DFT results

compound & symmetry & case & functional & remark & lowest ω_opt(Γ) (< 0 if imaginary) [cm-1] \\
\hline
PdPtW & Cmcm, No. 63 & (100)-plane biaxial strain: +3.6%, cell clamped out of plane & DFT-r2SCAN & - & 67.47 \\
orthorhombic copper metagermanate & - & -0.5% biaxial strain parallel to (001) & r2SCAN+D3(BJ) & not the ground state & 56.66 \\
Ag2BaGeSSe3 & P1, No. 1 & ε = +2% along [100], all other strain components zero & PET-OMat-S (machine-learned potential) & - & 32.49 \\
BiNiSc2 & Amm2, No. 38 & - & DFT-PBEsol & - & 76.93 \\
WMo2S4Te2 & Cm & +1% uniaxial strain along [010] & PET-OMat-S+D3(BJ) (machine-learned potential) & - & 87.87 \\
K2SnZn2Te4 & C2/m & - & DFT-PBEsol & - & 39.91 \\
alpha-titanium & - & -1.2% biaxial strain parallel to (10-10) & GFN1-xTB (tight binding) & - & 154.6 \\
OSc2Ti6 & P-3m1, No. 164 & - & DFT-HSE06 & - & 143.0 \\
SrMgSb & I4/mmm & on the lattice of CaMgSb & DFT-PBEsol & - & 69.40 \\
Al3LaN6Sc2 & P3m1, No. 156 & - & PET-OMAD-S (machine-learned potential) & - & 27.11 \\
N3Sc2Ti & Immm, No. 71 & - & DFT-HSE06 & - & 230.4 \\
PtCuZn & I4mm & - & PET-OMat-S (machine-learned potential) & - & 137.6 \\